Calculated properties

Compound, Space group, Method, Result
orthorhombic UGd₂S₅, "Pnma, No. 62", r2SCAN, hole mass (along b) 1.1 m_e; hole mass (along c) 6.8 m_e; hole mass (along a) 22 m_e
trigonal PtP₂O₆F₂, "P3̄, No. 147", HSE06, calculated band gap 4.42 eV
orthorhombic NaRb₃Te₂, "Ibam, No. 72", r2SCAN+rVV10 shifted to the HSE06 gap, calculated onset above band gap 0.10 eV; onset of direct absorption at 10 per μm 3.63 eV; direct absorption at 589 nm 0.00 per μm; efficiency of an ideal solar cell 0.5 μm thick by direct absorption 7.4 %
cubic CrInRb₂Br₆, "Fm3̄m, No. 225", HSE06, calculated band gap 0.66 eV